r²SCAN+rVV10 gives RbAt (rubidium astatide) [Fm-3m, #225] a static dielectric constant of 4.8.